* zinc blende AlN co-doped with 12.5% Li and 12.5% V on the cation sites, zero pressure, one Al36Li6V6N48 SQS: r²SCAN+rVV10 Q_Bader(Al), mean 2.49 e, Q_Bader(V), mean 1.98 e, Q_Bader(Li), mean 0.87 e, Q_Bader(N), mean -2.22 e
* AlN in the flat-layer P6_3/mmc-type hexagonal structure (planarity imposed), with Be on 8.33% and Sn on 8.33% of cation sites, zero pressure, one Al40Be4Sn4N48 SQS: r²SCAN+rVV10 Q_Bader(Al), mean 2.52 e, Q_Bader(Be), mean 1.75 e, Q_Bader(Sn), mean 2.20 e, Q_Bader(N), mean -2.43 e